At the r²SCAN+rVV10//rev-vdW-DF2 level, AlH3I* → AlH2I* + H* on Cu(111) (remark: this method puts whole depositions too far uphill; a bond is so stretched that an adsorbate may be little more than its pieces) shows a reaction energy (each species adsorbed separately) of -0.25 eV.
At the r²SCAN+rVV10 level, the reaction HfCp(NMe2)3 → C11H22HfN3* + H* (by C-H scission; HfCp(NMe2)3 = (cyclopentadienyl)tris(dimethylamido)hafnium) at a full inhibitor layer of methanethiol (bound by MeSH → CH3S* + ½ H2; 8.1 per nm²) on pristine W(110) (1.48 nm² surface unit cell) (remark: not checked against measurements; a product has no bond to the surface, and might desorb) shows a reaction energy (from the separated reactants to the adsorbed products) of 1.10 eV.